| Formula | Symmetry | Case | Theory | Remark | Result |
|---|---|---|---|---|---|
| monoclinic Zn2V2O7(110)/rhombohedral MoS2(0001) | - | - | r²SCAN+rVV10 with HSE06 band edges | - | valence offset (film less substrate) -2.43 eV; conduction offset (film less substrate) -0.388 eV |
| R-3m RbLuS2(10-14) on Cmce FeSi2(201) | - | - | r²SCAN+rVV10 | - | work of separation 1.10 J/m²; shortest distance across 2.17 Å; interface dipole -1.53 eV |
| tetragonal Ba4Sb2O(001)/tetragonal CdGeAs2(100) | - | - | r²SCAN+rVV10 with HSE06 band edges | - | valence offset (film less substrate) 0.359 eV; conduction offset (film less substrate) 0.862 eV |
| TiCuSiAs | P4/nmm, #129 | (113)-oriented surface | r2SCAN | - | surface energy 1.38 J/m² |
| bcc Ta(110) deposited on rhombohedral Bi3Se4(0001) | - | - | r²SCAN+rVV10 | - | work of separation 3.39 J/m²; shortest distance across 2.52 Å; contact potential 0.187 eV |
| Fm-3m BaO(100) on R-3m Ba2NF(10-14) | - | - | r²SCAN+rVV10 with HSE06 band edges | - | valence offset (film less substrate) -1.58 eV; conduction offset (film less substrate) -0.190 eV |
| tetragonal Ti4O5(101) deposited on anti-bixbyite Mg3P2(110) | - | - | r²SCAN+rVV10 | this method failed a lab check: work of separation | work of separation 2.12 J/m² |
| P-3m1 PtTe2(0001) on P63/mmc WSe2(0001) | - | - | r²SCAN+rVV10 with HSE06 band edges | this method failed a lab check: a barrier's change between two metals on one substrate | electron barrier 0.741 eV; hole barrier 0.675 eV |